formula	case	functional	remark	C-13 A_iso for the atom with the most unpaired spin in the -3 charge state [MHz]
a Si vacancy near the interface of SiO2 on 4H-SiC(11-20)	2.3 Å into the 4H-SiC from interface 1, at a site bonded to 4 C	DFT-HSE06	one site in one model; this method missed its lab check	133.4